r²SCAN+rVV10//rev-vdW-DF2 predicts that the reaction 1/3 [CuCl]3(g) + 1/2 HCHO(g) → Cu(s) + 1/2 CO(g) + HCl(g) (remark: this method missed its lab check, putting depositions too far uphill) has a ΔE_rxn (electronic) of -0.11 eV, a reaction Gibbs energy at 200 °C with all gaseous species at partial pressures of 1 bar of -0.55 eV, a reaction Gibbs energy at 300 °C with all gaseous species at partial pressures of 1 bar of -0.63 eV and a reaction Gibbs energy at 400 °C with all gaseous species at partial pressures of 1 bar of -0.71 eV.
harmonic transition-state theory on r²SCAN+rVV10//rev-vdW-DF2 predicts that the reaction TaCp(CO)2* → Ta(CO)2* + (Cp)* on N-terminated ε-TaN(10-11) (remark: the same calculation in rev-vdW-DF2 missed its lab check on barriers; a pose with a barely broken bond is lower; a much lower path may exist) has a decadic logarithm of the forward rate coefficient in s⁻¹ at 200 °C of 1.5, a decadic logarithm of the forward rate coefficient in s⁻¹ at 300 °C of 3.6 and a decadic logarithm of the forward rate coefficient in s⁻¹ at 400 °C of 5.0.
DFT-HSE06 gives a Nb atom occupying a Ga lattice site in GaAl7N8 (space group Cm) (an ordered alloy) a nearest-neighbour distance d_NN of Nb (neighbour: N), charge -1 of 2.08 Å and an off-center displacement of Nb (charge state -1) of 0.18 Å.
DFT-HSE06 gives a Si atom occupying a Hf lattice site paired with a W atom occupying a Hf lattice site in HfZrO4 (space group Pc) (polar orthorhombic phase, Hf and Zr in alternate (001) planes, charge -1, spin 3/2, about C1 symmetry, nucleus: Hf with 7 O at 2.04 to 2.31 Å, 3.44 Å from the atom with the most spin) (remark: hardly checked against measurements for such a metal; the isotropic part lacks core polarization) a smallest-magnitude principal value of the ¹⁷⁷Hf hyperfine tensor of 4.57 MHz, an intermediate-magnitude principal value of the ¹⁷⁷Hf hyperfine tensor of 4.85 MHz and a hafnium-177 hyperfine interaction tensor eigenvalue farthest from zero of 5.33 MHz.
LAK on r²SCAN geometries predicts that Zn-doped GaAlAs2 (P-4m2, 3.12% of Al sites substituted, 3.4×10²⁰ cm⁻³) (ordered alloy, periodic array of neutral dopants, at the undoped r2SCAN lattice, no spin-orbit coupling) (remark: not checked against measurements) has a VBM shift upon doping, with host-core alignment of 0.073 eV, a spectral weight retained by the valence band edge of 92 %, a projection of the VBM state onto Zn of 2.3 %, a shift of the conduction band minimum on doping, referenced to the host atomic cores of 0.022 eV, a Bloch character retained by the conduction band edge of 99 % and a CBM weight on Zn of 0.1 %.
HSE06 ΔSCF on r²SCAN geometries predicts that a B atom occupying a Mg lattice site paired with a Ga atom occupying a Mg lattice site in MgO (space group Fm-3m) (charge 0, atom: B with 2 O at 1.38 Å and 1 Ga at 1.91 Å, part of the defect) (remark: such values missed their lab check, which had only other elements) has a B 1s XPS chemical shift vs. B on the Mg site (q = +1) of -2.85 eV.
DFT-HSE06 gives a S atom occupying a C lattice site paired with a vacant Si site in 4H-SiC (4H polytype, charge +1, spin 3/2, on the hexagonal site of Si and the quasi-cubic site of C, about Cs symmetry, nucleus: S with 3 Si at 2.19 to 2.20 Å, part of the defect, 3.01 Å from the atom with the most spin) (remark: a state with opposed spins is lower; the ground state is unsure) a ³³S nuclear quadrupole coupling constant of 7.65 MHz, an EFG asymmetry parameter η of 0.02, a net unpaired spin inside the atomic Voronoi polyhedron of 0.098 electrons, a s-projected spin magnetization within the atom's PAW sphere of 0.016 electrons, a N_p↑ − N_p↓ in the atom's PAW sphere of 0.046 electrons and a N_d↑ − N_d↓ in the atom's PAW sphere of 0.007 electrons.
r²SCAN on HSE06 geometries gives a Pd atom occupying a Zr lattice site in monoclinic ZrO2 (space group P2_1/c) (charge -3, spin 1/2, about C1 symmetry, nucleus: Zr with 7 O at 2.06 to 2.32 Å, 2.93 Å from the atom with the most spin) (remark: hardly checked against measurements for such a metal; the isotropic part lacks core polarization; in a test radical the isotropic part was over 25% off the all-electron value) an axial hyperfine parameter b of ⁹¹Zr (defined by A∥ = a + 2b) of -0.30 MHz.
DFT-HSE06 gives V_O near the m-ZrO2(001)/a-SiO2 interface (3.5 Å into the monoclinic ZrO2 from interface 2, at a site bonded to 3 Zr, Fermi level at the VBM of monoclinic ZrO2, against O2 molecules) (remark: one site in one model; not checked against measurements) a formation energy (q = 0) of 6.25 eV.
binary-encounter-Bethe (BEB) theory on G0W0 levels//ωB97X-D3(BJ) gives gaseous BH(NMe3) (name: hydrido(trimethylamine)boron) (remark: not checked against measurements; a ground state's spin is unsure) a Maxwellian electron-impact ionization rate coefficient at T_e = 2 eV of 2.1e-15 m³/s, a Maxwellian electron-impact ionization rate coefficient at T_e = 3 eV of 8.5e-15 m³/s, a Maxwellian electron-impact ionization rate coefficient at T_e = 5 eV of 3.3e-14 m³/s and a Maxwellian electron-impact ionization rate coefficient at T_e = 10 eV of 1.2e-13 m³/s.
ωB97M-V/SMD//B3LYP-D4 predicts that the aqueous-phase reaction of Si(OH)3-OH with F⁻ that breaks the Si–O bond (1 further explicit water, etchant at 1 mol/L, associative path) (remark: this method missed its lab check; with so few waters the barrier may be far off) has a gas-phase electronic contribution to ΔG‡ at 25 °C of 28.8 kJ mol⁻¹, an implicit-solvent correction to the activation free energy at 25 °C of 27.1 kJ mol⁻¹, a zero-point component ΔE_ZPE of the Gibbs activation energy at 25 °C of -1.8 kJ mol⁻¹, a thermal enthalpy contribution to the Gibbs free energy of activation at 25 °C of -2.1 kJ mol⁻¹ and an activation entropy term −TΔS‡ at 25 °C of 5.1 kJ mol⁻¹.
r²SCAN ΔSCF on HSE06+D3(BJ) geometries gives an O atom (bonded to 1 O at 1.46 Å and 2 Hf at 2.25 to 2.26 Å; 0.0 Å from the defect's centre; 1.5 Å into the amorphous HfO2 from the interface) at an O dangling bond (backed by three Hf) (charge +1; 1.5 Å into the amorphous HfO2 from the interface) in a stack of amorphous HfO2 on monolayer WS2 (remark: atoms' shifts narrowly missed their lab check; one small model of the interface; the defect has rebonded away from its first site) a defect-induced shift in the O 1s binding energy of the same atom of 1.21 eV.
harmonic transition-state theory on rev-vdW-DF2 predicts that the reaction CH3C(CH)(O)O* + O* → CH3C(C)(O)O* + OH* on Ir(100) (remark: this method missed its lab check on barriers) has a log10 of the forward reaction rate per site in s⁻¹ at unit coverages and 200 °C of 6.3, a log10 of the forward reaction rate per site in s⁻¹ at unit coverages and 300 °C of 7.5, a log10 of the forward reaction rate per site in s⁻¹ at unit coverages and 400 °C of 8.3 and a common logarithm of the rate constant of the back reaction in s⁻¹ per site, at 300 °C and unit coverages of 7.9.
LAK on r²SCAN geometries predicts that an O atom (bonded to 1 In and 2 Ga; 2.97 Å from the defect) at an O vacancy with one H 2.5 Å away (charge -1; as H on metal; the missing O was bonded to 2 Ga and 1 Zn; the metals nearest to the vacant site are Ga at 1.4 Å, Zn at 1.6 Å, Ga at 2.9 Å, Ga at 3.4 Å and Zn at 3.4 Å) in In-Ga-Zn oxide (amorphous, 2:3:1 metal atomic ratio) (remark: such values missed their lab check; a learned potential made the glass; metals trap two of the electrons, and in HSE06 such forms are almost never as stable as charge +1) has a ¹⁷O NMR quadrupolar coupling parameter C_Q of 4.99 MHz.
PBEsol on HSE06 geometries gives interstitial Rh in α-Al2O3 (space group R-3c) (charge 0, spin 1/2, about C1 symmetry, nucleus: O with 3 Al at 1.82 to 1.93 Å and 1 Rh at 2.03 Å, 2.03 Å from the atom with the most spin) a ¹⁷O isotropic hyperfine coupling constant of -26.2 MHz, an axial component of the ¹⁷O hyperfine tensor, (A∥ − A_iso)/2 of -10.7 MHz, a ¹⁷O nuclear quadrupole coupling e²Qq/h of -2.94 MHz and a net unpaired spin inside the atomic Voronoi polyhedron of 0.059 electrons.
RPBE//rev-vdW-DF2 gives the reaction WOF4* → WF4* + O* on Si-terminated tetragonal WSi2(112) precovered with 18.5 W per nm² (1.24 nm² cell) (remark: the barrier may be too high, as the path starts above the reactants' lowest state; the surface itself rearranges; the layer is metastable; it binds differently on the clean surface; the clean surface's value is doubtful; further bonds break past the saddle) a ΔE_TS relative to the clean surface (gas-phase reference for both) of -5.04 eV.